DFT results

clean (110) surface of tungsten, H2 adsorbed on a full inhibitor layer of butanal (bound by butanal → C4H7O* + ½ H2; 4.0 per nm²), cell footprint 1.48 nm² by rev-vdW-DF2//r2SCAN+rVV10 (remark: r2SCAN+rVV10 missed its lab check on layers' densities and losses) → molecular adsorption energy (negative if bound) -0.05 eV
Cu(100), with half a layer of Cl in fourfold hollows (c(2×2)), (dimethylamino)trimethylsilane adsorbed, cell footprint 1.01 nm² by optB88-vdW//r2SCAN+rVV10 (remark: not checked against measurements) → molecular adsorption energy (negative if bound) -0.76 eV
clean TiN(100), bis(cyclopentadienyl)ruthenium adsorbed on a full inhibitor layer of ethanol (bound by EtOH → C2H5O* + ½ H2; 6.7 per nm²), cell footprint 1.78 nm² by rev-vdW-DF2//r2SCAN+rVV10 (remark: not checked against measurements) → molecular adsorption energy (negative if bound) -0.41 eV
amorphous Al2O3 film surface with an areal OH density of 7.2/nm², trimethylaluminium adsorbed on a full inhibitor layer of (dimethylamino)trimethylsilane (bound by SiMe3(NMe2) + H* → SiC3H9* + C2H7N; 2.7 per nm²), less one molecule per cell,, cell footprint 1.11 nm² by ωB97M-V//r2SCAN+rVV10 (remark: not checked against measurements; one patch of a glass that a learned potential made; the slab has a lower form) → molecular adsorption energy (negative if bound) -1.82 eV